Calculated properties

At the PBEsol level, PdSbF$_6$ [Fm-3m] shows a computed band gap of 0.0 eV.
At the AM05 level, a neutral tin-site vacancy ($\mathrm{V_{Sn}}$) in Cs$_2$BaSn$_2$Te$_4$ [C2/m] (27-atom cell) (remark: doubtful) shows a net spin moment of the cell of 0.500 μB and a largest spin moment on one atom of 0.238 μB.
According to HISS, the (010) surface of Rh3CuZn2 [Cmmm] (12.6 Å film) has a computed band gap of 0.0 eV.
According to HSE06, Ag2ZnGeS4 (1 1 0) [Pmn21] (10.2 Å thick) has a computed smallest direct gap of 2.568 eV. Measurements on bulk Ag2ZnGeS4 (tetragonal, I-42m) find a band gap of 2.5 eV.
At the MACE-MPA-0 (machine-learned potential) level, SmNbO4 [C2/c] shows a volume of 13 Å³/atom.
At the RS-DDH level, Ti substituting for W in wolframite-type MgWO4 [P2/c] (1 in 8) shows a computed gap between filled and empty levels of 2.947 eV, a net spin moment of the cell of 2 μB and a largest spin moment on one atom of 0.826 μB.
At the r2SCAN level, the (110) surface plane of Ta$_2$SnO$_6$ [C2/m] (3.5 Å film) (remark: doubtful: the cell's symmetry or starting geometry may have kept it from a lower structure) shows an ionization potential of 6.6 eV.
According to r2SCAN+D3(BJ), neutral oxygen at an interstitial site ($\mathrm{O_{i}}$) in vanadium digermanide [I4/mmm] (27-atom cell) has a density of states within about 0.4 eV of the Fermi level of 0.438 states/eV per atom.
According to HSE06, a rubidium substitutional on francium ($\mathrm{Rb_{Fr}}$) in FrNa$_2$Cu$_3$P$_2$ [R-3m] (1 in 4) (remark: doubtful: it includes the strain energy of another functional's geometry) has a substitution energy of -0.1 eV.
At the mTASK level, Sr2Te5Se [Cmm2] shows a computed band gap of 1.2 eV.
At the PBEsol+SOC level, Mg$_3$VO$_4$ [Pm-3m] shows a largest spin moment on one atom of 2.409 μB and a largest orbital moment on one atom, in size of 0.030 μB.
At the HSE06 level, the (100) surface of Sr2Pd4P3 [I-4m2] (4.2 Å film) (remark: doubtful) shows a work function of 3.8 eV.